DFT results

Calculations on CuCdF4 [#14] with derived from the RPA on the spins' coupling (on r2SCAN+U's orbitals) (remark: too small to rank the orders) yield an EFM − E_AFM for the lowest antiparallel configuration (RPA) of 0.1 meV per magnetic atom.

Calculations on VB2O4 [#15] with derived from the RPA on the spins' coupling (on r2SCAN+U's orbitals) yield an EFM − E_AFM for the lowest antiparallel configuration (RPA) of 270 meV per magnetic atom.

With derived from the RPA on the spins' coupling (on r2SCAN+U's orbitals), we obtain for NH4Fe3(SO4)2(OH)6 [C2] an EFM − E_AFM for the lowest antiparallel configuration (RPA) of 60 meV per magnetic atom.

With derived from the RPA on the spins' coupling (on r2SCAN+U's orbitals), we obtain for LiMnFeO4 [Imma] an EFM − E_AFM for the lowest antiparallel configuration (RPA) of 35 meV per magnetic atom.

With derived from the RPA on the spins' coupling (on r2SCAN+U's orbitals), we obtain for Fe11Ti5O24 [P1] an EFM − E_AFM for the lowest antiparallel configuration (RPA) of 95 meV per magnetic atom.

With derived from the RPA on the spins' coupling (on r2SCAN+U's orbitals), we obtain for Mn3Sb5O9I3 [#2] an EFM − E_AFM for the lowest antiparallel configuration (RPA) of 7 meV per magnetic atom.

Calculations on Ac2Co2O3Se2 [#139] with derived from the RPA on the spins' coupling (on r2SCAN+U's orbitals) yield an EFM − E_AFM for the lowest antiparallel configuration (RPA) of 43 meV per magnetic atom.

Calculations on MnSb2O6 [P-31m] with derived from the RPA on the spins' coupling (on r2SCAN+U's orbitals) (remark: too small to rank the orders) yield an EFM − E_AFM for the lowest antiparallel configuration (RPA) of 2 meV per magnetic atom.

With derived from the RPA on the spins' coupling (on r2SCAN+U's orbitals), we obtain for normal spinel CoGa2O4 an EFM − E_AFM for the lowest antiparallel configuration (RPA) of 7 meV per magnetic atom.

With derived from the RPA on the spins' coupling (on r2SCAN+U's orbitals), we obtain for TlCuMnS2 [#119] an EFM − E_AFM for the lowest antiparallel configuration (RPA) of 98 meV per magnetic atom.

Calculations on Mn3O4 [#141] with derived from the RPA on the spins' coupling (on r2SCAN+U's orbitals) yield an EFM − E_AFM for the lowest antiparallel configuration (RPA) of 58 meV per magnetic atom.

With derived from the RPA on the spins' coupling (on r2SCAN+U's orbitals), we obtain for Mn3V2O8 [#64] an EFM − E_AFM for the lowest antiparallel configuration (RPA) of 23 meV per magnetic atom.

Calculations on MgV3O7 [#62] with derived from the RPA on the spins' coupling (on r2SCAN+U's orbitals) (remark: too small to rank the orders) yield an EFM − E_AFM for the lowest antiparallel configuration (RPA) of 2.6 meV per magnetic atom.

Calculations on Ni(NH3)2C2O4 [#12] with derived from the RPA on the spins' coupling (on r2SCAN+U's orbitals) yield an EFM − E_AFM for the lowest antiparallel configuration (RPA) of 7.3 meV per magnetic atom.

With derived from the RPA on the spins' coupling (on r2SCAN+U's orbitals), we obtain for pseudobrookite CoTi2O5 an EFM − E_AFM for the lowest antiparallel configuration (RPA) of 12 meV per magnetic atom.

With derived from the RPA on the spins' coupling (on r2SCAN+U's orbitals), we obtain for Fe5(PO4)4 [#2] (remark: too small to rank the orders) an EFM − E_AFM for the lowest antiparallel configuration (RPA) of 5 meV per magnetic atom.